Computed values

GGA-PBEsol gives Ni impurity at the Sigma 11 (113) symmetric tilt boundary about [1-10] in fcc Rh (solute coverage of one atom per 0.84 nm²) (remark: only its sign in r2SCAN was checked against measurements) a Rice-Wang change in work of separation per solute atom, solute at its most stable site on either fracture surface (negative if embrittling) of -0.22 eV.
GGA-PBEsol predicts that Co_Al at the Σ5 (310)[001] STGB of CsCl-type NiAl (solute coverage of one atom per 0.78 nm²) (remark: not checked against measurements) has a Rice-Wang strengthening energy per solute atom (positive = strengthening, negative = embrittling), solute left at its as-cleaved site of 0.64 eV.
GGA-PBEsol predicts that S impurity at the Σ7 (321)[-111] symmetric tilt grain boundary of face-centered cubic Cu (solute coverage of one atom per 0.96 nm²) (remark: only its sign in r2SCAN was checked against measurements) has a Rice-Wang change in work of separation per solute atom, solute at its most stable site on either fracture surface (negative if embrittling) of -1.35 eV.
RPBE predicts that Ru at the Mo(110)/β-Si3N4(0001) coincidence interface (1.05 nm² of interface per solute atom, surface cell ratio 15:2, relative rotation 19.5°, residual Si3N4 strain 3.6% / 1.5%) (remark: the same calculation in r2SCAN missed its lab check; an idealized interface, with no sites tried inside the Si3N4; the fracture surfaces are metastable; includes a transfer of charge that parted faces wouldn't have) has a Rice-Wang strengthening energy per solute atom (positive = strengthening, negative = embrittling), solute remaining on the Si3N4 surface of 1.30 eV.
GGA-PBEsol gives C substituting for Si at the coincidence interface of C54 TiSi2(001) with Si-terminated 3C-SiC(111) (area per solute 0.59 nm², commensurate at 3:7 surface cells, twist angle of 10.7°, in-plane strains of 1.6% and 1% in SiC, lattice axes labelled a < b < c) (remark: the same calculation in r2SCAN missed its lab check; an idealized interface, with no sites tried inside the SiC; includes a transfer of charge that parted faces wouldn't have) a Rice-Wang strengthening energy per solute atom (positive = strengthening, negative = embrittling), solute remaining on the SiC surface of 0.83 eV.
GGA-PBEsol predicts that interstitial N at the (111) twin boundary in MnP-type NiSi (one solute atom per 1.14 nm²) (remark: not checked against measurements; the cut leaves faces that lie above the crystal's plain ones) has a Rice-Wang change in work of separation per solute atom, solute at its most stable site on either fracture surface (negative if embrittling) of -1.41 eV.
GGA-PBEsol predicts that Cl substitution for Al at the (112)[1-10] symmetric tilt GB in CuAl2 (θ phase) (solute coverage of one atom per 0.83 nm²) (remark: not checked against measurements; the fracture surfaces are metastable) has a Rice-Wang change in work of separation per solute atom, solute at its most stable site on either fracture surface (negative if embrittling) of -2.62 eV.
RPBE predicts that B at the coincidence interface of Ru(0001) with Ta-terminated WC-type TaN(0001) (one solute atom per 1.01 nm², matched at 16:13 surface cells, rotated by 13.9°, TaN strained by 2.2% and 2.2%) (remark: the same calculation in r2SCAN missed its lab check; an idealized interface, with no sites tried inside the TaN; the conductor would break within itself first) has a ΔW_sep per solute atom (Rice-Wang), solute on the Ru fracture surface, negative for embrittlement of 0.62 eV.
r²SCAN predicts that Nb at the Mo/TiN coincidence phase boundary, (110) plane of Mo against the Ti-terminated (111) plane of TiN (0.98 nm² of interface per solute atom, surface cell ratio 14:13, relative rotation 0.8°, residual TiN strain 0.2% / -2.7%) (remark: this method missed its lab check; an idealized interface, with no sites tried inside the TiN) has a ΔW_sep per solute atom (Rice-Wang), solute on the Mo fracture surface, negative for embrittlement of -0.29 eV and a change in work of separation per unit area (solute on the Mo fracture surface) of -0.05 J/m^2.
GGA-PBEsol predicts that Nb at the Σ9 (221)[1-10] symmetric tilt grain boundary in bcc Mo (one solute atom per 0.89 nm²) (remark: only its sign in r2SCAN was checked against measurements) has a Rice-Wang change in work of separation per solute atom, solute at its most stable site on either fracture surface (negative if embrittling) of 0.24 eV.
RPBE gives fcc Ir Σ9 (114)[1-10] symmetrical tilt grain boundary with Al impurity (solute coverage of one atom per 1.25 nm²) (remark: only its sign in r2SCAN was checked against measurements; the parted cell's thin grains changed as it relaxed) a Rice-Wang strengthening energy per solute atom (positive = strengthening, negative = embrittling), solute left at its as-cleaved site of -0.12 eV.
RPBE gives Zn at the Σ7 (21-30)[0001] symmetric tilt grain boundary in hcp Ru (one solute atom per 0.61 nm²) (remark: only its sign in r2SCAN was checked against measurements; the host has moments that may be an artifact) a Rice-Wang change in work of separation per solute atom, solute at its most stable site on either fracture surface (negative if embrittling) of -0.97 eV.
r²SCAN gives interstitial F at the (211) twin boundary in C11b WSi2 (one solute atom per 0.85 nm²) (remark: not checked against measurements) a Rice-Wang change in work of separation per solute atom, solute at its most stable site on either fracture surface (negative if embrittling) of -3.78 eV, a Δ(2γ_int), solute at its most stable site on either fracture surface of -0.71 J/m^2 and a surface segregation energy from an interstitial site in bulk WSi2, solute at its most stable site on either fracture surface (negative if bound) of -7.03 eV.
r²SCAN gives interstitial C at the WSi2(110)/TaN(0001) coincidence interface (tetragonal WSi2, Ta-terminated WC-type TaN) (0.71 nm² of interface per solute atom, surface cell ratio 4:9, relative rotation 0.2°, residual TaN strain 3.1% / 2.3%) (remark: this method missed its lab check; an idealized interface, with no sites tried inside the TaN; the host has moments that may be an artifact; the conductor would break within itself first) a Rice-Wang strengthening energy per solute atom (positive = strengthening, negative = embrittling), solute remaining on the WSi2 surface of -0.19 eV and an areal change in work of separation caused by the solute (negative if embrittling), solute on the WSi2 fracture surface of -0.04 J/m^2.
GGA-PBEsol gives silicon at the coincidence-lattice interface of copper (111) with the oxygen-terminated (0001) face of α-quartz SiO2 (0.66 nm² of interface per solute atom, surface cell ratio 4:1, relative rotation 0°, residual SiO2 strain 2.8% / 2.8%) (remark: the same calculation in r2SCAN missed its lab check; an idealized interface, with no sites tried inside the SiO2; the conductor would break within itself first; the bare oxygen-rich face may have a lower form) a ΔW_sep per solute atom (Rice-Wang), solute on the Cu fracture surface, negative for embrittlement of 1.15 eV.
RPBE predicts that the Th atom at the coherent Ir/Ru interface with Ir(111) ∥ Ru(0001) (areal solute density 1/0.77 nm⁻², commensurate 1:1 surface cells, θ = 0°, ε(Ru) = 0.5%, 0.5%) (remark: the same calculation in r2SCAN missed its lab check; an idealized interface, with no sites tried inside the Ru; the conductor would break within itself first) has a ΔW_sep per solute atom (Rice-Wang), solute on the Ir fracture surface, negative for embrittlement of -3.81 eV.
r²SCAN gives interstitial oxygen at the Σ = 9 (221)[1-10] symmetrical tilt grain boundary in RuAl with the CsCl structure (solute coverage of one atom per 0.80 nm²) (remark: not checked against measurements) a Rice-Wang change in work of separation per solute atom, solute at its most stable site on either fracture surface (negative if embrittling) of -0.86 eV, a Δ(2γ_int), solute at its most stable site on either fracture surface of -0.17 J/m^2 and a surface segregation energy from an interstitial site in bulk RuAl, solute at its most stable site on either fracture surface (negative if bound) of -2.15 eV.
r²SCAN gives substitutional Ti on Si sites at the Σ11 (113)[1-10] symmetric tilt grain boundary of fluorite-type CoSi2 (solute coverage of one atom per 0.94 nm²) (remark: not checked against measurements; the host has moments that may be an artifact; the fracture surfaces are metastable) a Rice-Wang change in work of separation per solute atom, solute at its most stable site on either fracture surface (negative if embrittling) of -0.43 eV, a Δ(2γ_int), solute at its most stable site on either fracture surface of -0.07 J/m^2 and a free-surface segregation energy ΔE_seg^FS in CoSi2, relative to the solute on a substitutional bulk site, for the most stable site on either fracture surface (negative = segregation favored) of -1.04 eV.
r²SCAN predicts that Ru at the coincidence interface of Cu(111) with Ta-terminated trigonal Ta2N(0001) (one solute atom per 0.72 nm², matched at 13:9 surface cells, rotated by 13.9°, Ta2N strained by -1.2% and -1.2%) (remark: this method missed its lab check; an idealized interface, with no sites tried inside the Ta2N; the conductor would break within itself first) has a ΔW_sep per solute atom (Rice-Wang), solute on the Cu fracture surface, negative for embrittlement of 0.90 eV and a change in work of separation per unit area (solute on the Cu fracture surface) of 0.20 J/m^2.
GGA-PBEsol gives Si at the Cu(111)/TaN(0001) coincidence interface with N-terminated WC-type TaN (0.66 nm² of interface per solute atom, surface cell ratio 4:3, relative rotation 30°, residual TaN strain -0.6% / -0.6%) (remark: the same calculation in r2SCAN missed its lab check; an idealized interface, with no sites tried inside the TaN; the fracture surfaces are metastable) a ΔW_sep per solute atom (Rice-Wang), solute on the Cu fracture surface, negative for embrittlement of 0.13 eV.
r²SCAN gives the C interstitial at the coincidence-lattice interface between C54 TiSi2(001) and Ti-terminated TiN(111) (area per solute 1.38 nm², commensurate at 7:19 surface cells, twist angle of 4.2°, in-plane strains of -3.1% and -3.6% in TiN, lattice axes labelled a < b < c) (remark: this method missed its lab check; an idealized interface, with no sites tried inside the TiN; may not be fully relaxed; the host has moments that may be an artifact; the interface was relaxed in a higher electronic state; the conductor would break within itself first) a Rice-Wang strengthening energy per solute atom (positive = strengthening, negative = embrittling), solute remaining on the TiSi2 surface of 0.02 eV and an areal change in work of separation caused by the solute (negative if embrittling), solute on the TiSi2 fracture surface of 0.00 J/m^2.
RPBE gives P substituting for Ni at the coincidence interface of NiAl(110) with Si-terminated 3C-SiC(111) (1.16 nm² of interface per solute atom, surface cell ratio 10:14, relative rotation 10.9°, residual SiC strain 1.4% / -0.6%) (remark: the same calculation in r2SCAN missed its lab check; an idealized interface, with no sites tried inside the SiC) a Rice-Wang strengthening energy per solute atom (positive = strengthening, negative = embrittling), solute remaining on the NiAl surface of -0.39 eV.
GGA-PBEsol gives substitutional Ag on Ti sites at the (011) twin boundary of C54-TiSi2 (solute coverage of one atom per 1.13 nm², a < b < c setting) (remark: not checked against measurements; the fracture surfaces are metastable) a Rice-Wang strengthening energy per solute atom (positive = strengthening, negative = embrittling), solute left at its as-cleaved site of -1.82 eV.
GGA-PBEsol gives interstitial B at the coincidence interface of Si-terminated CoSi2(111) with β-Si3N4(0001) (one solute atom per 0.49 nm², matched at 4:1 surface cells, rotated by 0°, Si3N4 strained by -1.2% and -1.2%) (remark: the same calculation in r2SCAN missed its lab check; an idealized interface, with no sites tried inside the Si3N4; the fracture surfaces are metastable; includes a transfer of charge that parted faces wouldn't have) a Rice-Wang strengthening energy per solute atom (positive = strengthening, negative = embrittling), solute remaining on the Si3N4 surface of -2.48 eV.